hcp Ti, +1.5% biaxial strain in the (0001) plane / DFT-LDA (remark: without LO-TO splitting) / top zone-centre optical mode: 219 cm-1
Fe₃NiB₄ (space group Pmn2₁, no. 31), +2.25% biaxial strain in the (100) plane / GGA-PBEsol / lattice parameter a: 2.881 angstrom / length of lattice vector b: 10.85 angstrom / lattice parameter c: 4.038 angstrom / ρ: 7.089 g/cm³ / average distance from each atom to its closest neighbor: 1.942 angstrom / shortest B nearest-neighbour distance: 1.774 angstrom
SrCaNb₂O₆ (space group P4/mmm, no. 123) / SevenNet-0 (machine-learned potential) / Hill shear modulus: 62.38 GPa / Young's modulus E in the Hill approximation: 167.6 GPa / elastic stiffness coefficient c11: 331.6 GPa / elastic stiffness coefficient c12: 101.3 GPa / elastic stiffness coefficient c13: 101.3 GPa / elastic stiffness coefficient c33: 336.1 GPa
LaBiGa2O6 (space group P-3m1) / PBEsol0 / calculated bandgap energy: 4.01 eV
Hf₂ZrGeO₈ (space group P2, no. 3) / GGA-PBE / E_form: -3.00 eV per atom
HfTi₃O₈ (space group Immm, no. 71), -0.75% uniaxial strain along [010] / GGA-PBE (remark: doubtful) / conduction-band effective mass: 1.05 m_e
CrMnBi₂ (space group Pnnm, no. 58) / SevenNet-l3i5 (machine-learned potential) / minimum optical phonon frequency ω_min at the Γ point (imaginary modes negative): 40.09 cm-1
HfRu₂MoO₈ (space group P2/m, no. 10) / LAK / near-Fermi-level density of states (DOS, window half-width ≈ 0.4 eV): 0.649 states/eV per atom
Pb₂BiTaO₆ (space group Amm2, no. 38), +0.8% biaxial strain in the (001) plane / SevenNet-0 (machine-learned potential) / volume: 17.8 A^3/atom
Pb₃Ge₂Si (space group P3m1, no. 156), at 1.5 GPa / GGA-PBE / near-Fermi-level density of states (DOS, window half-width ≈ 0.2 eV): 0.143 states/eV per atom
Mo₃C₂ (space group P6₃/mmc, no. 194) / SCAN (remark: doubtful: it includes the strain energy of another functional's geometry) / E_form: 0.18 eV per atom [lab value: Mo3C2 (phase not stated): formation enthalpy = -64 kJ/mol, or -0.133 eV/atom]
Li3Ga2 (space group R-3m), on the lattice of Li3Al2 / r²SCAN / calculated bandgap energy: 0.00 eV
Sn₂Si₄C₅Ge (space group Pm, no. 6), +1% uniaxial strain along [100], other dimensions held / GGA-PBE / calculated bandgap energy: 0.00 eV
CaSnPbCl6 (space group P312) / GGA-PBEsol / hole effective mass (harmonic mean over directions): 0.847 m_e
HfZrCN (space group R3m, no. 160), -1% biaxial strain in the (0001) plane / GGA-PBE / strain energy: 4.026 meV atom⁻¹ / average in-plane stress (tensile positive): -5.313 GPa
In₂AlP₂As (space group P3m1, no. 156) / PET-MAD-S 1.6 (machine-learned potential) / E_form: -0.44 eV per atom